Mo4Pt3Ir (Cmm2) | PET-OMat-S (machine-learned potential) | bulk modulus: 269 GPa